Calculated properties

| Crystal | Space group | System | Theory | Remark | Energy of formation [eV/atom] |
|---|---|---|---|---|---|
| AlAs2In2N | Imm2, orthorhombic | - | r2SCAN | doubtful: it includes the strain energy of another functional's geometry | -0.29 |
| GaLiS2 | Pmn21, orthorhombic | - | MACE-MPA-0+D3(BJ) (machine-learned potential) | - | -1.05 |
| CdMg5SeTe5 | P31m, trigonal | - | PET-OMat-S (machine-learned potential) | - | -0.86 |
| Si2CSn | Cm | - | rev-vdW-DF2 | - | 0.35 |
| Fe3MnNi7Pt5 | P2, monoclinic | - | PBEsol | - | -0.16 |
| CaCu2Sb2Sr | P-3m1, trigonal | - | PBE | - | -0.69 |
| HfSeTe | P3m1, trigonal | 2D sheet, 1 layer thick | LDA | - | -1.01 |
| MoS4W | Cm, monoclinic | - | optB88-vdW | doubtful: it includes the strain energy of another functional's geometry | -1.06 |
| H3NO6Sr2 | P-62m, hexagonal | - | MACE-MPA-0 (machine-learned potential) | - | -1.73 |
| CoNiO6TiZr | R3, rhombohedral | - | PBEsol | - | -2.16 |
| C5Hf2Ti2W | R3m, rhombohedral | - | revPBE | - | -0.75 |
| AgAu2Sn | P-6m2, hexagonal | - | rev-vdW-DF2 | doubtful: it includes the strain energy of another functional's geometry | 0.06 |